Formula	System	Method	Remark	Al Bader charge [e]	Combined Bader charge of the ligands [e]	Outward shift of the Al atom [Å]	Shortest aluminum–surface bond length [Å]	Number of remaining Al–surface bonds
fluorinated α-Al<sub>2</sub>O<sub>3</sub> (0001) surface with an F coverage of 10.2 nm⁻²	top Al atom (originally bonded to 3 F and 3 O) carrying 3 I (the surface has 3 F fewer), reconstructed surface, 1.37 nm² cell	r2SCAN+rVV10	a state may be metastable; the starting site has a lower form; the surface has many rebuilt forms, and lower ones may exist	2.42	-2.14	0.02	1.89	3
5-fold site of α-AlF<sub>3</sub>(01-12)	top Al atom (originally bonded to 5 F) carrying 2 hfac (the surface has 2 F fewer), surface unit cell of 1.92 nm²	r2SCAN+rVV10	a state may be metastable	2.66	-1.77	0.30	1.76	4